Within r2SCAN+U, the (110) surface of Li2MnSiO4 (space group Pmn21) (ending in Mn over O) is found to have a surface energy of 0.87 J/m2.

Within r²SCAN, the (201̄) face of CaCrOTe₂ (space group No. 12) (a half-occupied layer of Te termination above a half-occupied layer of Cr, a half-occupied layer of Te and Te) is found to have a surface energy of 0.47 J/m2.

The (010) face of ZrSnF₆ (space group No. 13) (Sn termination above 2 F) was studied in r2SCAN+rVV10, where its surface energy equals 0.23 J/m2.

The (101) face of Er₅Au₂Bi (space group No. 140) (a half-occupied layer of Er termination above Er and Au) was studied in r²SCAN, where its surface energy equals 1.23 J/m2.

The (100) face of AlZrSbO₆ (space group No. 102) (3 O termination above AlZrSb) was studied in r²SCAN, where its surface energy equals 1.39 J/m2.

Within r2SCAN+rVV10, the (010) face of CuSn₂Sb₃ (space group No. 9) (Sn termination above Sb) is found to have a surface energy of 0.78 J/m2.

The (110) face of CrB-type YGe (Y termination above Ge) was studied in r²SCAN, where its surface energy equals 1.63 J/m2.

Within r²SCAN, the (100) face of yttrium oxyfluoride (space group No. 14) (F termination above Y) is found to have a surface energy of 0.86 J/m2.

The (001) face of Te₃SeO₈ (space group No. 2) (O termination above Se) was studied in r2SCAN+rVV10, where its surface energy equals 0.22 J/m2.

The (010) face of CsSmMnSe₃ (space group No. 63) (Cs termination above 2 Se) was studied in r2SCAN+rVV10, where its surface energy equals 0.43 J/m2.

Within r²SCAN, the (210) surface of RbH2PO2 (space group Pnma) (ending in H over O) is found to have a surface energy of 0.13 J/m2.

The (010) face of PtSn₄ (space group No. 68) (2 Sn termination above Pt) was studied in r²SCAN, where its surface energy equals 0.44 J/m2.

Within r²SCAN, the (0001) face of V₅Ge₃ (space group No. 193) (a half-occupied layer of V termination above V₃Ge₃) is found to have a surface energy of 1.70 J/m2.

The (010) face of YbPdIn₂ (space group No. 63) (Pd termination above 2 In) was studied in r²SCAN, where its surface energy equals 1.03 J/m2.

Within r²SCAN, the (110) face of Bi₂O₂(SO₄) (space group No. 15) (Bi termination above Bi and 5 O) is found to have a surface energy of 0.47 J/m2.

The (101̄0) face of NdPtSn (space group No. 189) (Nd termination above Pt) was studied in r²SCAN, where its surface energy equals 1.22 J/m2.